{"compound": "non-crystalline Ga-Zn oxide of metal composition Ga:Zn = 5:1", "system": "O atom (bonded to 3 Ga; 2.64 Å from the defect) at interstitial H (charge +1; as a hydroxyl; nearest metals Ga at 2.4 Å, Ga at 2.6 Å, Ga at 2.6 Å, Ga at 2.8 Å and Ga at 3.4 Å)", "method": "HSE06 on r²SCAN geometries", "remark": "such values missed their lab check; a learned potential made the glass; includes a lasting rearrangement of the glass", "C_Q(¹⁷O) [MHz]": 5.25}
{"compound": "rearranged model of OH-containing a-InGaZnO4 with HCl adsorbed at an areal density of 1.7 nm⁻²", "system": "A = 1.16 nm² per surface cell", "method": "r²SCAN+rVV10", "remark": "a rebuilt layer, which a real surface needn't reach; one patch of a glass that a learned potential made", "VBM of the upper half of the slab vs. vacuum [eV]": -6.97, "local LUMO energy in the slab's upper half (vacuum level as zero) [eV]": -4.65}
{"compound": "amorphous-like RuO2 layer on Ru(0001) with 3.8 surface OH per nm² (modelling Ru's native oxide)", "system": "reaction O-H* + RuO4 → O-RuO3(OH)*, slab cell with a surface area of 1.57 nm²", "method": "r²SCAN+rVV10", "remark": "one patch of a glass that a learned potential made", "dTS(H–O) of the bond formed in the reaction [Å]": 1.21, "dTS(Ru–O) of the bond formed in the reaction [Å]": 1.92, "dTS(O–H) of the bond cleaved in the reaction [Å]": 1.24, "lower bound on ν_imag of the transition state [cm⁻¹]": 1363, "zero-point vibrational energy (ZPVE) correction to the transition-state energy vs separated reactants [eV]": -0.09}
{"compound": "gaseous Cu(acac)", "system": "name: (acetylacetonato)copper", "method": "ωB97M-V//ωB97X-D3(BJ)", "remark": "not checked against measurements; the double hybrid and the other functionals disagree", "vertical IP [eV]": 8.13, "first adiabatic ionization energy [eV]": 7.74}
{"compound": "sapphire (Al2O3)", "system": "substitutional Be on the Al site (Be_Al), lowest-energy configuration for each charge state", "method": "HSE", "remark": "not checked against measurements", "ΔEf (q = -1, EF = E_VBM) at a hydrostatic volume change ΔV/V0 = -1.5% [meV]": -12, "ΔEf (q = -1, EF = E_VBM) at a hydrostatic volume change ΔV/V0 = +1.5% [meV]": 1, "strain-induced shift in formation energy under -2% in-plane biaxial strain on (001), q = -1, EF = E_VBM [meV]": -204, "strain-induced shift in formation energy under +2% in-plane biaxial strain on (001), q = -1, EF = E_VBM [meV]": -43, "formation energy at -1% strain under [100] uniaxial stress relative to the unstrained crystal, charge state -1, energetically most favourable orientation, Fermi level at the valence band maximum [meV]": -36, "formation energy at +1% strain under [100] uniaxial stress relative to the unstrained crystal, charge state -1, energetically most favourable orientation, Fermi level at the valence band maximum [meV]": -8}
{"compound": "pristine Co(0001)", "system": "Cl atom (bonded to 3 Co of the surface) of the adsorbed product of the step HfCl4 → HfCl3* + Cl*, adsorbed at a surface density of 1.19 × 10¹⁴ per cm²", "method": "RPBE ΔSCF on r²SCAN+rVV10 geometries", "remark": "not checked against measurements; the product may have lower forms", "ΔEB(Cl 2p3/2) relative to Hf-bonded Cl in HfCl4 gas with the surface's pre-adsorption work function added [eV]": -2.58}
{"compound": "perovskite cell of 8 SrHfO3 units with 1 of its hafnium atoms replaced by silicon", "system": "T = 0 K, single domain, constant-strain conditions, stress-free R-3 geometry, pseudo-cubic c ≥ b ≥ a", "method": "r²SCAN+rVV10 with PBEsol's Born charges and ε∞", "remark": "this method missed its lab check", "mean zero-frequency dielectric permittivity ε(0)": 34.3, "static relative permittivity along the a axis": 34.3, "εb(0)": 34.3, "static relative permittivity along the c axis": 34.3}
{"compound": "O-adsorbed Al(110) (θ = 1.1 O/nm², initially adsorbate-free surface)", "system": "A = 0.90 nm² per surface cell", "method": "r²SCAN+rVV10", "q_O from Bader charge analysis, averaged over added O with 3 Al in the first coordination shell [e]": -1.84, "mean bonded O-Al interatomic distance, added O attached to 3 Al [Å]": 1.848}
{"compound": "amorphous InGaZnO_x (In/Ga/Zn molar ratio 1/1/4)", "system": "12 non-hydroxyl O atoms (those within 4 Å of the defect) at interstitial H (charge -1; as a hydroxyl; nearest metals Zn at 2.2 Å, Zn at 2.7 Å, In at 2.7 Å, Zn at 2.7 Å and Zn at 2.8 Å)", "method": "r²SCAN", "remark": "not checked against measurements; a learned potential made the glass; it may ionize in a larger cell; metals trap two of the electrons, and in HSE06 such forms are almost never as stable as charge +1; without the cell's charged background, about 0.2 eV higher per unit of positive charge", "average initial-state O 1s core-level binding energy shift relative to the same atoms in the defect-free structure [eV]": -0.13}
{"compound": "o-HfO2", "space_group": "Pca21", "system": "substitutional Au on the Hf site (Au_Hf)", "method": "r²SCAN with HSE06 band edges", "remark": "spin-orbit coupling matters here, and is left out; less sure for a partly filled d or f shell; the host's gap may be too narrow", "transition level ε(-3/-2) measured from the VBM [eV]": 3.46, "transition level ε(-3/-2) measured down from the CBM [eV]": 2.63}
{"compound": "gaseous silicon tetrabromide (SiBr4)", "system": "Si atom (bonded to 4 Br), free molecule", "method": "r²SCAN+rVV10", "Si–Br bond length [Å]": 2.19}
{"compound": "(allyl)(cyclopentadienyl)palladium adsorbed on α-cristobalite SiO2(101) with 4.9 single silanols per nm²", "system": "coverage 0.61 × 10¹⁴ cm⁻², molecular state", "method": "r²SCAN+rVV10", "surface distortion energy [eV]": 0.16, "E_def(adsorbate) [eV]": 0.02, "ΔE_int of the deformed adsorbate and slab [eV]": -0.99, "non-local van der Waals contribution to the adsorption energy [eV]": -0.40}